Q: What does LAK give for a Sc dopant on a Sr site in SrH4N2 [Fddd] (1 in 4) (remark: doubtful)?
A: The total magnetic moment per cell is 0.310 μB and the maximum site-projected spin moment is 0.011 μB.

Task: estimate the MS1 result for a neutral Si vacancy in MgZrSi2O7 [C2] (33-atom cell).
Answer: total magnetic moment per cell 4 μB and maximum site-projected spin moment 0.737 μB

Task: estimate the BEEF-vdW result for an O dopant on a N site in fluorite-type UN2 (1 in 32) (remark: doubtful: the moment doesn't fit the electron count, so bands are partly filled on this k-mesh).
Answer: total magnetic moment per cell 0.810 μB and maximum site-projected spin moment 0.071 μB

Task: estimate the TASK result for a La dopant on a Ca site (8-fold site) in Ca4IrO6 [R-3c] (1 in 16).
Answer: total magnetic moment per cell 3 μB and maximum site-projected spin moment 0.548 μB

Task: estimate the HSE06 result for a Se dopant on a Cl site in Rb2ZrClBr5 [I4mm] (1 in 4).
Answer: total magnetic moment per cell 1 μB and maximum site-projected spin moment 0.596 μB

Task: estimate the HSE06 result for a neutral vanadium-on-Te antisite in V2Te3 [R-3c] (30-atom cell).
Answer: total magnetic moment per cell 1.507 μB and maximum site-projected spin moment 2.385 μB

Q: What does TASK give for a Lu dopant on an Y site (site 2 of 2) in Gd3YO6 [R-3] (1 in 4)?
A: The total magnetic moment per cell is 84 μB and the maximum site-projected spin moment is 6.747 μB.

Q: What does HSE03 give for the neutral vanadium self-interstitial in RbMnVBr6 [P312] (27-atom cell)?
A: The total magnetic moment per cell is 26 μB and the maximum site-projected spin moment is 4.630 μB.

Q: What does PBEsol give for a Fe dopant on a vanadium site in tavorite-type VPO4F (1 in 4)?
A: The total magnetic moment per cell is 7 μB and the maximum site-projected spin moment is 3.894 μB.

Q: What does PBEsol give for a Zr dopant on a Gd site in GdH2O2Cl [P2_1/m] (1 in 4) (remark: doubtful)?
A: The total magnetic moment per cell is 21.08 μB and the maximum site-projected spin moment is 6.763 μB.

Task: estimate the WC result for a neutral Cu interstitial in Ag2MnGeS4 [I-4] (32-atom cell) (remark: doubtful).
Answer: total magnetic moment per cell 0.333 μB and maximum site-projected spin moment 4.231 μB

Q: What does mBEEF give for a Mg dopant on a Si site in CuSiO3 [Pmma] (25% Mg) (remark: not the ground state)?
A: The total magnetic moment per cell is 2 μB and the maximum site-projected spin moment is 0.402 μB.

Task: estimate the SOGGA result for Pb substituting for Al in CuZn2AlTe4 [I-42m] (1 in 5) (remark: doubtful: the k-mesh, or the interpolation on it, may be too coarse).
Answer: total magnetic moment per cell 0.242 μB and maximum site-projected spin moment 0.022 μB

Q: What does vdW-DF-cx give for P substituting for Se (site 1 of 2) in Mg3Se2Te [Cc] (1 in 16)?
A: The total magnetic moment per cell is 1 μB and the maximum site-projected spin moment is 0.253 μB.

Q: What does r²SCAN give for a neutral Zn-on-Ga antisite in Zn3GaAlN4 [Cc] (36-atom cell)?
A: The total magnetic moment per cell is 1 μB and the maximum site-projected spin moment is 0.310 μB.

Task: estimate the r²SCAN result for a Re dopant on a Ge site in Ag2GeS3 [Cmc2_1] (16.7% Re).
Answer: total magnetic moment per cell 1 μB and maximum site-projected spin moment 0.503 μB